Computed values

At the HSE06-D3(BJ)//r²SCAN+rVV10 with a CCSD(T) cluster correction level, the reaction SiH3CH3(g) → SiH2CH3* + H* (dissociative adsorption) at two bonded surface atoms (bare Si and bare Si) on H-covered Si(110) surface, apart from the reacting sites (1.25 nm² supercell) (remark: not checked against measurements) shows an adsorption energy before reaction (negative if bound) of -0.47 eV and a reaction energy (from the separated reactants to the product) of -2.41 eV.
At the rev-vdW-DF2//r²SCAN+rVV10 level, the etch step (*O)3SiF + FNO(g) → (*O)2SiF2 + *ONO (FNO breaking the Si-O back bond) on α-cristobalite SiO2(101) with 4.9 single silanols per nm² (1.63 nm² cell) (remark: not checked against measurements) shows an adsorption energy before reaction (negative if bound) of -0.45 eV and a reaction energy (from the separated reactants to the product) of 0.39 eV.
At the rev-vdW-DF2//r²SCAN+rVV10 level, the etch step Cl2(g) → Cl (held as an anion, near the surface but with no covalent bond to it) + Cl (on the site's own Si and its neighbour Ge), with the surface's Si-Ge (the named bond) parted (the first reaction of Cl2 near the Si-Ge dimer bond of (*Ge)(*GeCl)(*Si)SiCl) on Si₀.₅Ge₀.₅(100)(2×1) with one Cl per dimer atom (1.22 nm² supercell) (remark: not checked against measurements; one random arrangement of the alloy) shows an adsorption energy before reaction (negative if bound) of -0.19 eV and a reaction energy (from the separated reactants to the product) of -0.27 eV.